crystal  symmetry  case  theory  remark  result
amorphous InGaZnO_x (In/Ga/Zn molar ratio 2/1/3)  -  O atom (bonded to 2 Ga and 1 Zn; 3.30 Å from the defect) at an O vacancy holding one H (charge -1; as H on metal; the missing O was bonded to 2 In and 2 Zn; nearest metals In at 2.2 Å, In at 2.3 Å, Zn at 2.4 Å, Ga at 2.9 Å and Zn at 3.0 Å)  DFT (r2SCAN)  not checked against measurements; a learned potential made the glass; it may ionize in a larger cell; metals trap two of the electrons, and in HSE06 such forms are almost never as stable as charge +1; without the cell's charged background, about 0.2 eV higher per unit of positive charge; with the core hole its sign may differ  initial-state O 1s binding-energy shift (relative to its element's mean in the defect-free film) -0.04 eV; initial-state O 1s binding-energy shift (relative to the same atom without the defect) -0.22 eV
dicopper oxide  Pn-3m  Mg_Cu defect, net spin 0 μB at charge +1 and 1 μB at charge 0  hybrid DFT (HSE06)  it has rearranged away from the named sites; such energies were too low in their lab check  vertical emission energy if radiative (electron capture at charge +1) 0.38 eV; vertical photoionization energy (electron release from charge 0) 0.68 eV; vertical emission energy if radiative (hole capture at charge 0) 1.35 eV; vertical photoionization energy (hole release from charge +1) 1.65 eV
single Cl adatom on bare rutile TiO2(110)  -  -  transition-state theory on rev-vdW-DF2 with r2SCAN+rVV10's prefactor  the same calculation in r2SCAN+rVV10 missed its lab check on barriers; depends on the slab's thickness  rate per path of hopping in the easiest direction (25 °C) 560000 s⁻¹; rate per path of hopping in the easiest direction (100 °C) 1.3e+07 s⁻¹; rate per path of hopping in the easiest direction (250 °C) 4.9e+08 s⁻¹; rate per path of hopping in the easiest direction (400 °C) 3.7e+09 s⁻¹
amorphous In-Ga-Zn oxide (In:Ga:Zn = 1:3:6)  -  Ga atom (with a share of the trapped electrons; neighbours O at 1.86, 1.87 and 1.96 Å; nearest metal Zn at 2.46 Å; 1.39 Å from the defect) at an O vacancy (charge 0; the missing O was bonded to 1 Ga and 3 Zn; nearest metals Ga at 1.4 Å, Zn at 1.7 Å, Zn at 1.8 Å, Zn at 2.5 Å and Zn at 3.5 Å)  HSE06 ΔSCF on r2SCAN geometries  not checked against measurements; a learned potential made the glass  core-level Ga 2p binding-energy shift (relative to its element's mean in the defect-free film) -0.83 eV
magnesium monoxide  -  Na_Mg–v_O center, charge 0, spin 1/2, about C4v symmetry, nucleus: Mg with 5 O at 2.02 to 2.10 Å, 3.13 Å from the atom with the most spin, mean of 4 alike  DD-PBE0 on HSE06 geometries  -  quadrupole coupling eQVzz/h of ²⁵Mg 6.30 MHz; net spin on the atom (in its Voronoi cell) 0.124 electrons
gaseous CF3NF2  -  name: pentafluoromethylamine  binary-encounter-Bethe (BEB) theory on G0W0 levels//ωB97X-D3(BJ)  not checked against measurements  electron-impact ionization rate coefficient (Maxwellian electrons, kT = 2 eV) 1.9e-17 m³/s; electron-impact ionization rate coefficient (Maxwellian electrons, kT = 3 eV) 3e-16 m³/s; electron-impact ionization rate coefficient (Maxwellian electrons, kT = 5 eV) 3.6e-15 m³/s; electron-impact ionization rate coefficient (Maxwellian electrons, kT = 10 eV) 3.2e-14 m³/s
bare Pt(111)  -  N atom (in H3NSi3; bonded to 3 Si, and to Pt of the surface) of reacted trisilylamine (split into H3NSi3 (on Pt) and 6 × H (on Pt)), coverage 0.94 per nm²  PBEsol ΔSCF on r2SCAN+rVV10 geometries  its lab check passed, but had no case like this; other products may be lower  core-level N 1s binding energy (from the Fermi level, calibrated to one measured line) 397.22 eV
(V_O + N) near the interface of β-Ga2O3(-201) with overlying amorphous Al2O3  -  0.7 Å into the amorphous Al2O3 from interface 2  hybrid DFT (HSE06)  one site in one model; this method missed its lab check  isotropic N-14 hyperfine coupling of the atom with the most spin (charge state 0) 27.6 MHz
a bilayer of H-MoSeTe (Te-Mo-Se from the bottom) on H-MoSeTe (Se-Mo-Te from the bottom) in AbA BaB stacking  -  sites lettered from the bottom, anions in capitals  r2SCAN+rVV10  not checked against measurements  valence band maximum relative to the vacuum above (at K) -5.700 eV; share of the valence band maximum on layer 1 from the bottom 50 %; share of the valence band maximum on layer 2 from the bottom 50 %; conduction band minimum relative to the vacuum above (at 0.58 of the way from Γ to K) -4.451 eV; share of the conduction band minimum on layer 1 from the bottom 50 %; share of the conduction band minimum on layer 2 from the bottom 50 %
Mo  Im-3m  ordered alloy with Zn on 1 of 16 Mo sites, neutral Mo15Zn cell of symmetry Pm-3m, in tension along [100], other stresses relaxed  DFT (r2SCAN)  -  volume change (at 15% tensile strain) 4.7 %
elemental silicon  Fd-3m  Si-site Pb at a perfect (undissociated) screw dislocation, Burgers vector 1/2⟨110⟩, line along ⟨110⟩, core structure: glide set, reconstructed with a double period, one defect per 15.4 Å of line  HSE06 on r2SCAN geometries  the same calculation in r2SCAN missed its lab check  binding energy to the dislocation (positive if they attract, Fermi level 0.22 eV above the valence band) 0.40 eV; binding energy to the dislocation (positive if they attract, Fermi level 0.95 eV above the valence band) 0.40 eV
metal-insulator-metal stack (monoclinic HfO2(010), Mo(110) electrodes, O excess of 5.6 atoms/nm²)  -  O atom (bonded to 1 Mo at 1.93 Å and 1 Hf at 1.98 Å with an angle of 111°; 2.4 Å from the defect's centre; 2.0 Å into the monoclinic HfO2(010) from the electrode's outer plane) at interstitial H (4.1 Å into the monoclinic HfO2(010) from the electrode's outer plane) in a stack  DFT (r2SCAN)  one small model of the interface; includes a wider rearrangement of the stack; atoms move off their sites  Bader charge of O (ground state) -1.19 e; gain of electrons on the atom with a core hole (in the bands within about 1 eV of the Fermi level) -0.03
elementary step CH3OH* ⟶ CH3O* + H* on a Ru(0001) surface precovered with 2,4-dimethylpentadienyl (C7H11) at 1.3 nm⁻²  -  1.59 nm² cell, dmpd: 2,4-dimethylpentadienyl  RPBE//rev-vdW-DF2  -  activation barrier from the adsorbed reactant 0.64 eV; reverse activation barrier from the separately adsorbed products 1.06 eV
Cl diffusion along the Σ5 (210)[001] symmetric tilt grain boundary in fcc Au  -  -  DFT (r2SCAN)  this method missed its lab check; may depend on the cell's width  migration barrier of the pair of substitutional Cl and a vacancy on Au sites (along [1-20]) 0.77 eV; migration barrier of the Cl interstitial or interstitialcy (along [001]) 0.57 eV; migration barrier of the Cl interstitial or interstitialcy (along [1-20]) 0.54 eV
amorphous InGaZnO_x (In/Ga/Zn molar ratio 1/1/4)  -  Zn atom (neighbours O at 1.90, 1.95, 2.02 and 2.41 Å; nearest metal Zn at 2.74 Å; 3.15 Å from the defect) at an O vacancy with one H 2.2 Å away (charge 0; as H on metal; the missing O was bonded to 4 Zn; the metals nearest to the vacant site are Zn at 1.5 Å, Zn at 2.3 Å, Zn at 2.9 Å, Zn at 3.1 Å and Zn at 3.2 Å)  LAK on r2SCAN geometries  a learned potential made the glass; it may ionize in a larger cell; this form is never the stable one in HSE06  net s spin on the atom (in its PAW sphere) 0.006 electrons; net p spin on the atom (in its PAW sphere) 0.005 electrons; net d spin on the atom (in its PAW sphere) 0.014 electrons
breaking of the Si-O bond in a cluster model of SiO2, Si(OH)3-OSi(OSiH3)3, on reaction with OH⁻ in the aqueous phase  -  3 further explicit waters, etchant at 1 mol/L, associative path  ωB97M-V/SMD//B3LYP-D4  this method missed its lab check  gas-phase electronic part of the Gibbs energy barrier at 25 °C 34.6 kJ/mol; continuum solvation part of the Gibbs energy barrier at 25 °C 19.8 kJ/mol; zero-point part of the Gibbs energy barrier at 25 °C -8.9 kJ/mol; thermal enthalpy part of the Gibbs energy barrier at 25 °C -3.8 kJ/mol; entropic (-TΔS) part of the Gibbs energy barrier at 25 °C 10.4 kJ/mol